Simulation summary

Calculations on a surface Zn atom (bonded to 3 O, and to Cl of the adsorbate; 0.1 Å below the adsorbate-free surface's top heavy atom) beside the adsorbed product of the step Si2Cl6 → SiCl3* + SiCl3* (SiCl3 = trichlorosilyl) on clean (10-10) surface of wurtzite ZnO (adsorbate coverage of 0.75 per nm²) with PBEsol ΔSCF on r²SCAN+rVV10 geometries (remark: its lab check passed, but had no case like this; its calibration, in a metal, may not carry over; the product may have lower forms) yield a BE(Zn 2p3/2) relative to E_vac of the surface prior to adsorption (single-line experimental calibration) of 1026.31 eV.